* W₃Mo₈ (C2/m, No. 12): DFT-r2SCAN tungsten 5d occupation number per atom 4.8, occupied W 5d band centre relative to EF -3.11 eV, molybdenum 4d occupation number per atom 5.2, occupied Mo 4d band centre relative to EF -3.04 eV